We ran HSE06+D3(BJ) on TiSnSe2Te2 (P2/m) and found that its V/N is 25.4 Å³/atom.
When LaSnO (P4/nmm, #129) is calculated with MACE-MPA-0 (machine-learned potential), the V/N is 23.1 Å³/atom.